amorphous InGaZnO4 (cooled at 270 K/ps), O atom (of a hydroxyl; neighbours Zn at 2.00 Å (which has 4 O), In at 2.16 Å (5 O), In at 2.60 Å (6 O); H at 0.977 Å; 0.98 Å from the defect) at interstitial H (charge +1; as a hydroxyl; nearest metals Zn at 2.3 Å, In at 2.5 Å, Zn at 2.8 Å, In at 2.9 Å and Zn at 3.1 Å); LAK on r2SCAN geometries (remark: such values missed their lab check; a learned potential made the glass); quadrupole coupling C_Q of ¹⁷O -5.86 MHz; field-gradient asymmetry η 0.49
P21/c Hf0.5Zr0.5O2 co-doped with 6.25% La and 3.12% Ce on the cation sublattice, charge-compensated by vacancies on 1.56% of O sites, zero pressure, one Zr15Hf14La2CeO63 SQS; DFT-r2SCAN; mean static permittivity (at fixed strain) 20.7; lowest principal static permittivity (at fixed strain) 17.4; middle principal static permittivity (at fixed strain) 21.6; highest principal static permittivity (at fixed strain) 22.9
asymmetric 41.0° grain boundary (1 -11 7)/(3 -3 1) (Σ57) in fcc Rh; r2SCAN + Landauer transport (remark: this method missed its lab check); specific resistance 0.432 fΩ m²; mean electron reflection probability (incident from the (1 -11 7) grain) 50.7 %; mean electron reflection probability (incident from the (3 -3 1) grain) 49.3 %; Landauer conductance per area 1.157 ×10¹⁵ S/m²
a free-standing (100) film of 4 cation layers cut from polar orthorhombic (Pca21) Hf0.5Zr0.5O2, polar axis c, Hf and Zr in alternate planes, in-plane lattice relaxed, with areas as cut, bare, faces named by its polarization as cut; PBEsol on r2SCAN+rVV10 geometries (remark: not checked against measurements); energy of the crystal that it was cut from relative to the bulk monoclinic (P21/c) phase 55.2 meV per cation
fcc Au with a Σ19 (532)[-111] symmetric tilt grain boundary; DFT-r2SCAN (remark: not checked against measurements); work of separation to the crystal's plain, relaxed faces 1.69 J/m²; work of cleaving the perfect crystal on the boundary's planes 2.06 J/m²
a-Si3N4 with 4.3 NH2/nm² and 4.3 NH/nm², reaction N-H* + HfCp2Cl2 → N-Hf(C5H5)2Cl* + HCl (HfCp2Cl2 = dichlorobis(cyclopentadienyl)hafnium) at a full inhibitor layer of acetic acid (bound by AcOH + NH2* → C2H3O2* + NH3; 4.3 per nm²), 1.16 nm² slab cell, gas phase at 10 Pa; transition-state theory on ωB97M-V//r2SCAN+rVV10 (remark: not checked against measurements; a higher saddle may lie on the way; a spectator ligand has slipped on or left its metal; its edge-sharing tetrahedra may be unusually reactive; one patch of a glass that a learned potential made; the slab has a lower form; with estimated vibrations); log10 of the rate constant of the reaction from the adsorbed state in s⁻¹ (250 °C) -25.3
ZrO2 (polar orthorhombic, No. 29) doped with Al and Ta on 3.12% and 3.12% of the cation sites respectively, zero pressure, one Zr30AlTaO64 SQS; DFT (LDA) (remark: not checked against measurements); calculated band gap (counting any defect levels) 3.56 eV
SiFI3(ads) on hex. MoSi2(10-11) (Si-term.); optB88-vdW//rev-vdW-DF2 (remark: the same calculation in rev-vdW-DF2 missed its lab check); adsorption energy (negative if bound) -0.82 eV; formation energy (against HF(g), SiH4(g), HI(g) and H2(g)) -4.09 eV
amorphous SiO2 with 4.1×10¹⁴ OH/cm², bis(ethylbenzene)molybdenum adsorbed on a full inhibitor layer of bis(dimethylamino)dimethylsilane (bound by SiMe2(NMe2)2 + H* → SiC4H12N* + C2H7N; 2.1 per nm²), 1.45 nm² of surface per supercell; ωB97M-V//r2SCAN+rVV10 (remark: not checked against measurements; one patch of a glass that a learned potential made; the slab has a lower form); molecular adsorption energy (negative if bound) -1.01 eV
individual Ru ad-atom on Ru(0001) whose topmost layer has one in four atoms replaced by Pt; transition-state theory on RPBE with r2SCAN+rVV10's prefactor (remark: not checked against measurements; the added element's arrangement is assumed); rate per path of hopping in the easiest direction (25 °C) 6e-05 s⁻¹; rate per path of hopping in the easiest direction (100 °C) 0.15 s⁻¹; rate per path of hopping in the easiest direction (250 °C) 1200 s⁻¹; rate per path of hopping in the easiest direction (400 °C) 160000 s⁻¹
TaCl5/Si(100)-(2×1) with NH2 and H on opposite ends of each dimer and every NH2 on the same side of the row, coverage 0.85 × 10¹⁴ cm⁻², molecular state; HSE06-D3//r2SCAN+rVV10 (remark: not checked against measurements); adsorption energy (negative if bound) -1.79 eV
gas-phase ion-pair formation e⁻ + Cu(OEt) → Cu⁻ + OEt⁺ (rearranged) + e⁻; ωB97M-V//ωB97X-D3(BJ) (remark: not checked against measurements); thermochemical threshold energy at 0 K 7.67 eV
the reaction Co(EtCp)2* → Co(EtCp)* + (EtCp)* on Al/Co-terminated CoAl(110); RPBE//rev-vdW-DF2 (remark: this method puts whole depositions too far uphill); reaction energy (each species adsorbed separately) -1.24 eV
rhombohedral Ca2Pd3Ge (space group R-3m), relaxed using the r2SCAN functional; PBEsol + Boltzmann transport with a constant mean free path (remark: the same calculation in r2SCAN missed its lab check); apparent carrier density from the size of the mean Hall coefficient at 295 K 2.51 ×10²² cm⁻³; Hall mobility at 295 K per nm of mean free path 1.28 cm²/(V s)
wurtzite-structure ZnO with 2.08% cation-site occupancy by hafnium and 2.08% charge-compensating metal-site vacancies, unstressed single-domain crystal, disorder represented by a single Zn46HfO48 quasirandom cell; DFT-r2SCAN (remark: the same calculation in r2SCAN+rVV10 missed its lab check); piezoelectric constant d33 14.9 pm/V; piezoelectric constant d31 -6.5 pm/V; piezoelectric constant d15 -12.4 pm/V; piezoelectric constant d33,f of a clamped film (along c) 7.83 pm/V
Pt(CH3)2Cp adsorbed on Si-terminated PtSi(011) (axes b < a < c); rev-vdW-DF2 (remark: this method missed its lab check); formation energy (against Pt(s), CH4(g) and H2(g)) 6.10 eV